DFT results

α-cristobalite SiO2(101) with a single-silanol density of 4.9 nm⁻², band of the rock of CH3 bonded to C (mixed with the skeletal bend at CH bonded to two C and O; the 5th highest in wavenumber of 5 such; 2 modes per cell) at the reacting site after the step O-H* + Hf(OiPr)4 → O-Hf(OiPr)3* + iPrOH, cell area 1.6 nm² by PBEsol (remark: such values missed their lab check in r2SCAN+rVV10; another conformer than in r2SCAN+rVV10; the product may have lower forms; less sure, as it couples to atoms that were held) → harmonic wavenumber (intensity-weighted mean) 396 cm-1